Simulation summary

Gd-substituted wurtzite AlN (16.7% cation-site substitution), (0001) film, -2% biaxial strain, one Al40Gd8N48 SQS
functional: r2SCAN+rVV10
effective coordination number of Al: 4.0
mean bond length of Al: 1.892 Å
effective coordination number of Gd: 4.0
mean bond length of Gd: 2.218 Å
effective coordination number of N: 3.6
mean bond length of N: 1.906 Å

monoclinic (P21/c) HfO2 with Al on 6.25% of the cation sites and compensating vacancies on 1.56% of the O sites, clamped to the polar phase's (111) plane at -2% biaxial strain, in its own lowest orientation, one quasi-random Hf30Al2O63 cell
functional: r2SCAN+rVV10
remark: the monoclinic phase is strongly distorted
effective coordination number of Al: 5.0
mean bond length of Al: 1.897 Å
effective coordination number of Hf: 6.3
mean bond length of Hf: 2.103 Å
effective coordination number of O: 3.2
mean bond length of O: 2.091 Å